ZrO$_{2}$:Ge (Pca2₁, Ge on 6.25% of cation sites), (111) film, biaxial strain ε = 0%, one quasi-random cation arrangement in a Zr$_{30}$Ge$_{2}$O$_{64}$ cell | r2SCAN (remark: not checked against measurements) | a-axis lattice constant 5.328 Å | lattice constant b 5.044 Å | lattice constant c 5.075 Å
reaction NH$_{3}$* + Cl* → NH$_{2}$* + HCl* on Al-terminated Al$_{3}$Ti(110) | optB88-vdW//rev-vdW-DF2 (remark: the same calculation in rev-vdW-DF2 missed its lab check; a lower minimum lies just before the saddle) | activation barrier from reactants adsorbed at infinite separation 1.38 eV
rock salt AlN with Y on 41.7% of the cation sites, stress-free, one quasi-random Al28Y20N48 cell | r2SCAN+rVV10 (remark: this method missed its lab check) | ΔE relative to wurtzite 221.1 meV per formula unit
bare α-Al2O3(0001), surface O atom (bonded to 4 Al; 0.1 Å below the adsorbate-free surface's top heavy atom) beside the adsorbed product of the step MoCl5 → MoCl4* + Cl*, coverage 0.73 per nm² | r2SCAN+rVV10 (remark: the product may have lower forms) | shortest O–Al bond 1.73 Å | max. O-Al bond distance 2.01 Å
HfO$_{2}$/Si(001) stack, model's 2 Si atoms bonded to three Si and one H in the Si in a stack | PBEsol on HSE06 geometries (remark: atoms' shifts narrowly missed their lab check; one small model of the interface; the frozen core made Si's shifts 12% too large in test molecules) | average initial-state Si 2p core-level shift relative to the mean binding energy inside the silicon -0.05 eV | lowest value of the initial-state Si 2p core-level shift (CLS) with the mean line inside the Si taken as zero -0.19 eV | highest initial-state Si 2p XPS chemical shift from the mean peak position inside the silicon 0.09 eV
parallel-stacked 4-layer WSe$_{2}$ with an AbA BcB AbA BcB sequence, stacking order: bottom → top, anions: uppercase, applied field: D/ε0 out of plane, positive direction: up, geometry: fixed, step: top vacuum − bottom vacuum, bare field drop: excluded | rev-vdW-DF2 (remark: not checked against measurements) | ΔV at D/ε$_{0}$ = 2 V/nm 4484.2 mV
Si–C bond cleavage by aqueous OH⁻ in the low-k organosilicate cluster model SiF$_{3}$-CH$_{3}$, 1 further explicit water, etchant at 1 mol/L, associative path | ωB97M-V/C-PCM//B3LYP-D4 (remark: this method missed its lab check; with so few waters the separated reactants lie too high, so the etchant seems too reactive) | effective activation Gibbs energy at 25 °C (maximum rise above the lowest preceding minimum, reactants included) 146.9 kJ/mol | common logarithm of the transition-state theory (TST) rate per bond per second in 1 molar etchant at 25 °C -12.9
gas-phase ion-pair formation e⁻ + Nb(NtBu)(OH)3 → Nb(OH)3⁻ + NtBu⁺ (rearranged) + e⁻ | PBE0-D3(BJ)//ωB97X-D3(BJ) (remark: not checked against measurements) | E$_{th}$ (thermochemical, 0 K) 11.16 eV
Mo((CH3)3CN)2 adsorbed on Mo(110) | RPBE//rev-vdW-DF2 (remark: the same calculation in rev-vdW-DF2 missed its lab check; a ligand is bound by another atom than usual) | formation energy referenced to solid Mo and gas-phase CH$_{4}$, NH$_{3}$ and H$_{2}$ 6.87 eV
monoclinic P21/c ZrO$_{2}$ doped with 12.5% Ti on the cation sites, ε$_{xx}$ = ε$_{yy}$ = 0% referred to the polar phase's (111) plane, this phase's own lowest-energy orientation, one SQS realization, Zr$_{28}$Ti$_{4}$O$_{64}$ | r2SCAN+rVV10 (remark: the monoclinic phase is strongly distorted) | average dynamical charge of Ti, Born (transverse) 5.40 e | average dynamical charge of Zr, Born (transverse) 5.41 e | average dynamical charge of O, Born (transverse) -2.70 e
a single Ru adatom on Rh(111) with a quarter monolayer of I | PBEsol (remark: not checked against measurements; the adatom is metastable, as it's lower once it enters or rearranges the surface; functionals disagree on its spin; the added element's arrangement is assumed) | adatom migration barrier for hopping in the most favorable direction 0.217 eV
a free-standing (-111) film of 5 cation layers cut from monoclinic (P21/c) ZrO2, with 3 HCl taken up on each face per 44 Å² cell | r2SCAN+rVV10 (remark: not checked against measurements) | mean cation–anion bond length in cation layer 1 (numbered from the surface, average of the two faces) 2.183 Å | mean cation–anion bond length in cation layer 2 (numbered from the surface, average of the two faces) 2.140 Å | mean cation–anion bond length in cation layer 3 (numbered from the surface, average of the two faces) 2.142 Å
a free-standing (011) film of 8 cation layers cut from monoclinic (P21/c) HfO2, with 2 × (O replaced by 2 F) on each face per 37 Å² cell | one-shot HSE06 on r2SCAN+rVV10 orbitals and geometries (remark: not checked against measurements; the k-mesh can miss a band edge) | energy from the valence band maximum to the vacuum level (average of both surfaces) 10.51 eV | EA (average of both surfaces) 4.61 eV | calculated band gap (counting any surface states) 5.90 eV
an isolated pair of neutral Li and C atoms, lowest electronic state found, relative to the separate atoms | scalar-relativistic CCSD(T) (remark: not checked against measurements) | E$_{int}$ at R = 0.25 Å 342.8 eV | E$_{int}$ at R = 0.3 Å 231.4 eV | E$_{int}$ at R = 0.35 Å 160.3 eV | E$_{int}$ at R = 0.4 Å 113.8 eV | E$_{int}$ at R = 0.45 Å 82.60 eV | E$_{int}$ at R = 0.5 Å 61.40 eV
H-covered GaN(0001), reaction GaH(g) + H* → GaH2* (insertion in a surface bond) at a surface Ga atom, H on three top atoms in four, 1.05 nm² cell | ωB97M-V//r2SCAN+rVV10 (remark: not checked against measurements) | ΔE$_{ads}$ before reaction (negative if bound) -2.32 eV | energy of the product relative to the separated reactants -2.16 eV
one Na adatom on freestanding monolayer h-BN with a ring vacancy of six atoms whose 6 edge atoms each bear one H | r2SCAN+rVV10 (remark: not checked against measurements) | cross-layer diffusion barrier starting at the landing site 1.12 eV
intermetallic ScAl (space group #221), Al_Sc-V_Sc pair | RPBE (remark: the same calculation in r2SCAN missed its lab check on diffusion in compounds) | effective defect formation energy in the stoichiometric compound at 300 °C 1.44 eV
gaseous BMe3(PH3), name: trimethyl(phosphine)boron | binary-encounter-Bethe (BEB) theory on Hartree-Fock orbitals with an ωB97M-V threshold (remark: not checked against measurements) | maximum total electron-impact ionization cross section 15.9 Å² | electron energy at the ionization cross section maximum 69 eV
Li2AuIn (space group F-43m), averaged over orientations, single crystal with fully diffuse surfaces | RPBE + a Boltzmann size-effect model (remark: not checked against measurements; its bulk resistivity comes from a calculation that missed its lab check; the phonons aren't converged) | 295 K resistivity of a 5 nm-thick film 22.0 uOhm cm | 295 K resistivity of a 10 nm-thick film 17.2 uOhm cm | 295 K resistivity of a 20 nm-thick film 14.6 uOhm cm | 295 K resistivity of a 50 nm-thick film 13.2 uOhm cm
α-quartz silica (space group #154), F replacing O | HSE06 | distance between F and its nearest neighbor Si in the +1 charge state 1.73 Å | distance of the F atom from the lattice site, charge +1 0.13 Å | distance between F and its nearest neighbor Si in the -1 charge state 1.70 Å | distance of the F atom from the lattice site, charge -1 1.52 Å
an isolated pair of neutral Sc and Rb atoms, lowest electronic state found | scalar-relativistic r2SCAN | energy of the HOMO with the atoms 1.2 Å apart -3.08 eV | energy of the HOMO with the atoms 1.3 Å apart -2.89 eV | energy of the HOMO with the atoms 1.4 Å apart -2.71 eV | energy of the HOMO with the atoms 1.5 Å apart -2.63 eV | energy of the HOMO with the atoms 1.6 Å apart -2.72 eV | energy of the HOMO with the atoms 1.8 Å apart -2.55 eV
gaseous Ir(iPr-amd)(CO)2, name: dicarbonyl(N,N'-diisopropylacetamidinato)iridium | PBE0-D3(BJ)//ωB97X-D3(BJ) (remark: not checked against measurements) | vertical ionization energy 7.29 eV | adiabatic ionization potential 7.05 eV | adiabatic electron affinity 0.22 eV | vertical detachment energy of the anion 0.97 eV
a (001) superlattice of anatase TiO2 and HfO2, 2 and 2 cation planes in turn, stress-free, space group P21/m, the ideal anatase cell's axes a ≤ b | PBEsol on r2SCAN+rVV10 geometries (remark: not checked against measurements) | mean Z*$_{aa}$(O) -2.83 e | average Born effective charge of O along the b axis -2.74 e | mean Z*$_{cc}$(O) -2.59 e
copper (space group #225), O in an interstitial position, 1 bar O$_{2}$ atmosphere, in the absence of compound formation | r2SCAN+rVV10 on rescaled r2SCAN geometries (remark: the same calculation in r2SCAN missed its lab check on heats of solution) | log10 of the oxygen solubility (atoms per host atom) at 100 °C -5.5 | log10 of the oxygen solubility (atoms per host atom) at 400 °C -5.1 | log10 of the oxygen solubility (atoms per host atom) at 800 °C -4.8